crystal  symmetry  functional  remark  mixing enthalpy with respect to Imm2 B5N4P and Imm2 Al5N4P [meV per atom]
monoclinic Al4BN4P  Cm  PET-OMat-S (machine-learned potential)  doubtful: the cell and its end members may not have kept one structure  177.1
monoclinic AlB4N4P  Cm  DFT-PBEsol  -  56.67